DFT results

ωB97X-D3(BJ) predicts that gaseous Ga(dmae)⁺ (doublet, cation of: (2-dimethylaminoethoxo)gallium) has a net atomic charge of gallium in the Hirshfeld scheme of 0.65 e, a Hirshfeld charge on the 2-dimethylaminoethoxo ligand of 0.35 e, a Hirshfeld spin population on the Ga atom of 0.76 and a Hirshfeld spin population on the 2-dimethylaminoethoxo ligand of 0.24. ωB97X-D3(BJ) predicts that gaseous GaCl2(dmae)⁺ (doublet, cation of: dichloro(2-dimethylaminoethoxo)gallium) has a net atomic charge of gallium in the Hirshfeld scheme of 0.51 e, a lowest net atomic charge on Cl from Hirshfeld population analysis of -0.14 e, a maximum Hirshfeld atomic charge q<sub>max</sub>(Cl) of -0.13 e, a Hirshfeld charge on the 2-dimethylaminoethoxo ligand of 0.76 e, a Hirshfeld spin population on the Ga atom of 0.01 and a lowest Hirshfeld spin population on a single Cl atom of 0.00. ωB97X-D3(BJ) predicts that gaseous GaMe(PH3) (name: methyl(phosphine)gallium) has a net atomic charge of gallium in the Hirshfeld scheme of 0.13 e, a Hirshfeld (stockholder) charge of the coordinated methyl group of -0.26 e and a Hirshfeld partial charge on the phosphine ligand of 0.12 e. ωB97X-D3(BJ) gives gaseous Ga(O2CH)3⁻ (doublet, rearranged, anion of: tris(formato)gallium) a net atomic charge of gallium in the Hirshfeld scheme of 0.42 e and a Hirshfeld spin population on the Ga atom of 0.72. ωB97X-D3(BJ) gives gaseous GaH(OH)⁺ (singlet, cation of: hydrido(hydroxo)gallium) a net atomic charge of gallium in the Hirshfeld scheme of 1.02 e, a Hirshfeld partial charge on the terminal hydrogen bound to the central gallium of 0.04 e and a Hirshfeld charge on the hydroxyl group of -0.06 e. ωB97X-D3(BJ) gives gaseous GaH2(AsH3)⁺ (singlet, cation of: (arsine)dihydridogallium) a net atomic charge of gallium in the Hirshfeld scheme of 0.59 e, a Hirshfeld net atomic charge of each hydrogen atom bonded only to the central gallium atom of -0.05 e and a Hirshfeld charge on the arsine ligand of 0.52 e. ωB97X-D3(BJ) gives gaseous GaH(NMe2)⁻ (singlet, anion of: (dimethylamido)hydridogallium) a net atomic charge of gallium in the Hirshfeld scheme of -0.25 e, a Hirshfeld partial charge on the terminal hydrogen bound to the central gallium of -0.26 e and a net Hirshfeld charge on the dimethylamide ligand of -0.49 e. ωB97X-D3(BJ) gives gaseous GaCpMe2 (name: (cyclopentadienyl)dimethylgallium) a net atomic charge of gallium in the Hirshfeld scheme of 0.48 e, a Hirshfeld charge on the Cp ligand of -0.16 e, a least positive Hirshfeld group charge among the methyl ligands of -0.17 e and a highest Hirshfeld charge on any one methyl ligand of -0.15 e. ωB97X-D3(BJ) gives gaseous Ga(tBu)3 (name: tris(tert-butyl)gallium) a net atomic charge of gallium in the Hirshfeld scheme of 0.47 e and a Hirshfeld charge on each tert-butyl ligand of -0.16 e. ωB97X-D3(BJ) gives gaseous Ga(EtCp) (name: (ethylcyclopentadienyl)gallium) a net atomic charge of gallium in the Hirshfeld scheme of 0.14 e and a stockholder (Hirshfeld) charge on the ethylcyclopentadienyl ligand of -0.13 e. ωB97X-D3(BJ) predicts that gaseous GaCl(NMe3)⁺ (doublet, cation of: chloro(trimethylamine)gallium) has a net atomic charge of gallium in the Hirshfeld scheme of 0.57 e, a net atomic charge of chlorine in the Hirshfeld scheme of -0.11 e, a Hirshfeld charge on the trimethylamine ligand of 0.54 e, a Hirshfeld spin population on the Ga atom of 0.70, a Hirshfeld spin population on the Cl atom of 0.14 and a Hirshfeld spin population on the trimethylamine ligand of 0.17. ωB97X-D3(BJ) predicts that gaseous GaEtCl2 (name: dichloro(ethyl)gallium) has a net atomic charge of gallium in the Hirshfeld scheme of 0.52 e, a sum of Hirshfeld atomic charges over the CH2CH3 ligand of -0.08 e and a Hirshfeld charge on each Cl atom of -0.22 e.